First-principles data

At the rev-vdW-DF2 level, Ru(CH2CHCHCH2)(CO)3* → Ru(CH2CHCHCH)(CO)3* + H* on Ru(0001) already carrying 10.1 × 10¹⁴ O adatoms/cm² (1.59 nm² cell) (remark: this method missed its lab check on clean surfaces' barriers; a ligand is bound by another atom than usual) shows an activation barrier from the adsorbed reactant of 1.01 eV. At the RPBE//rev-vdW-DF2 level, the dissociation of adsorbed N2H4 to adsorbed NH2NH and H on Mo(110) with 2.3 preadsorbed acetylacetonate ligands per nm² (1.75 nm² cell, acac: acetylacetonate) (remark: the layer has a lower arrangement that the search missed) shows an activation barrier from the adsorbed reactant of 0.98 eV and a reverse activation barrier from the separately adsorbed products of 1.64 eV. At the optB88-vdW//rev-vdW-DF2 level, the reaction Ir(CH2CHCHCH2)(Cp)* → Ir(Cp)* + CH2CHCHCH2* on Ir(211) precovered with 5.5 H per nm² (1.82 nm² cell) (remark: the same calculation in rev-vdW-DF2 missed its lab check on clean surfaces' barriers) shows an activation barrier from the adsorbed reactant of 0.19 eV, an energy of the transition state relative to the gas-phase reactant of -3.11 eV and an energy of the transition state less that on the clean surface, both relative to the gas of 1.01 eV.